Computed values

Calculations on a L12 TaRh3(111) slab (6.7 Å film) with PET-MAD-S 1.6 (machine-learned potential) yield a surface formation energy of 2.74 J m-2.

Calculations on a neutral H vacancy (site 1 of 3) in LiYB4H16 (space group P-42m) (44-atom cell, from the pure elements) with DFT (LDA) (remark: doubtful: it includes the strain energy of another functional's geometry) yield an energy of formation of 2.26 eV.

Calculations on a PtAu3(110) slab (space group No. 47) (4.6 Å film) with DFT-PBEsol yield a workfunction of 5.68 eV.

Calculations on TiRuRhZn (space group P4mm) with DFT-r2SCAN yield a mean atomic volume of 13.9 A^3/atom.

Calculations on a (11-20) film of CdInPSe (about 8 Å thick (on the ordered crystal's own axes), with As for the outermost P) with DFT-PBEsol yield an electron affinity of 4.07 eV.

With DFT (LDA), we obtain for an Y5Ir2(001) slab (space group No. 15) (7.1 Å film) a density of states within about 0.2 eV of the Fermi energy of 1.004 states/eV per atom.

With r2SCAN+D3(BJ), we obtain for a neutral Hf self-interstitial in HfTa2Pt2S10 (space group No. 2) (30-atom cell, from the pure elements) an energy of formation of -2.79 eV.

With r2SCAN+SOC, we obtain for the (100) surface of HfPtPdCu (space group I-4m2) (7.9 Å film) a surface formation energy of 2.24 J m-2.

Calculations on the (110) surface of Mg3IrAu2 (space group P4/mmm) (13.4 Å film) with DFT-r2SCAN yield a calculated VBM–CBM gap of 0.00 eV.

Calculations on a SrMgGe3(001) slab (space group No. 63) (8.1 Å film) with DFT-HSE06 yield a workfunction of 3.99 eV.

With r2SCAN+D3(BJ), we obtain for La2VIr4Si3 (space group No. 115) a density of states within about 0.4 eV of the Fermi energy of 0.571 states/eV per atom, a spin polarisation of the electronic states near the Fermi level of -6.96 % and a largest local magnetic moment (spin contribution) of 0.931 μB.

Calculations on a (10-10) film of MgZrAl (about 14 Å thick (on the ordered crystal's own axes)) with TASK (remark: doubtful: the average over energy may be far from the value at the Fermi level itself, and can even change the other way) yield a density of states within about 0.2 eV of the Fermi energy of 0.668 states/eV per atom.

Calculations on a Mn3Pt(311) slab (space group No. 221) (5.4 Å film) with DFT-PBEsol (remark: doubtful) yield a workfunction of 4.31 eV.

With DFT-PBEsol, we obtain for Ge substituting for Sb (site 3 of 3) in Ga7As2Sb5 (space group I-4m2) (1 in 10) a calculated gap between the highest occupied and lowest unoccupied levels of 0.000 eV.

With DFT (LDA), we obtain for a Ta3V(110) slab (space group No. 225) (6.8 Å film) a surface formation energy of 2.88 J m-2.

With DFT-PBEsol, we obtain for a neutral Ag-site vacancy in Ba6AgN (space group No. 148) (32-atom cell, from the pure elements) an energy of formation of 0.30 eV.